DFT results

Calculations on Y3Cu4Ga2 (C2/m, #12) with r²SCAN yield an unscreened free-electron (Drude) plasma energy of 3.89 eV, a minimum Drude plasma frequency over polarization directions of 3.26 eV, a lowest plasmon energy ħω_pl of 13.30 eV, a −ε′/ε″ (633 nm) of 0.87, an opaque-surface solar absorptance α_sol of 36 % and a VLT (10 nm film) of 44 %.